DFT results

At the r²SCAN level, Pt4IrCo3 (Pmma, #51) shows a mean net atomic charge of Co from Bader analysis of 0.63 e, a mean net atomic charge of Ir from Bader analysis of -0.08 e and a mean net atomic charge of Pt from Bader analysis of -0.45 e. At the r²SCAN+rVV10 level, RhSr3Sb3 (C2/m, #12) shows a formation enthalpy of -0.98 eV/atom. According to r²SCAN, Al4Ni5Fe (P4/mmm, #123) has a CIE 1976 lightness of 71, a colour parameter a* of 3, a CIE b* of -4 and a chroma (C*_ab) of 5. At the r²SCAN level, Ac2ClF5 (Immm) shows a ⟨V_Bader⟩(Ac) of 21.3 Å3, a ⟨V_Bader⟩(Cl) of 34.2 Å3 and a ⟨V_Bader⟩(F) of 15.5 Å3.